Formula; System; Theory; Remark; Calculated mean energy of the majority-spin C p level in the gap (above the valence band edge) [eV]; Calculated bottom of the majority-spin C p level in the gap (above the valence band edge) [eV]; Calculated top of the majority-spin C p level in the gap (above the valence band edge) [eV]; Filling of the majority-spin C p level in the gap [%]; Share on C of the majority-spin C p level in the gap [%]
InAlP2 (space group P-4m2) in which C replaces 3.12% of the In atoms (3.4×10²⁰ cm⁻³); ordered alloy, periodic neutral dopants, undoped r2SCAN lattice parameters, site sym. m, w/o SOC; TASK on r2SCAN geometries; "not checked against measurements; another form is close in energy, and other methods may prefer it"; 0.45; 0.39; 0.48; 100; 33